{"formula": "NbMoAg2Al4", "sg": "No. 25", "xc": "mBEEF", "density of states within about 0.4 eV of the Fermi level [states/eV per atom]": 0.648}
{"formula": "Ba2CaRuO6", "sg": "No. 225", "xc": "WC", "remark": "not the ground state", "volume [Å³/atom]": 14.3}
{"formula": "MgAc2O4", "sg": "I4/mmm", "case": "(100) surface, 9.8 Å film", "xc": "SOGGA", "electron affinity [eV]": 1.68}
{"formula": "SrTiSb2", "sg": "No. 166", "xc": "GGA-PBEsol", "elastic Debye temperature [K]": 239.2}